monoclinic Ba2NiCoN2 [C2/m, No. 12]
functional: DFT (r2SCAN)
net magnetic moment μ: 0.00 Bohr magnetons per atom

rhombohedral Sc3B4C [R-3m, No. 166]
functional: DFT (r2SCAN)
net magnetic moment μ: 0.00 Bohr magnetons per atom

trigonal MgHfAl [P3, No. 143]
functional: DFT (r2SCAN)
remark: the magnetic order is undecided
net magnetic moment μ: 0.01 Bohr magnetons per atom

Ti2Nb3Fe10Sn5 [Immm]
functional: DFT (r2SCAN)
net magnetic moment μ: 0.00 Bohr magnetons per atom